Calculated properties

tetragonal Fe₂Ca₃O₅Br₂ [I4mm] by r2SCAN+rVV10 => formation energy -2.33 eV per atom
trigonal FeBa₂SbO₆ [P3m1] by r²SCAN (remark: the magnetic order is undecided) => net magnetic moment 0.17 μB per atom
triclinic Ga₃Fe₂S₇ [P1] by r2SCAN+rVV10 => formation energy -0.68 eV per atom
monoclinic Cr₂CClF [P2/m] by r2SCAN+rVV10 => calculated least direct gap 1.64 eV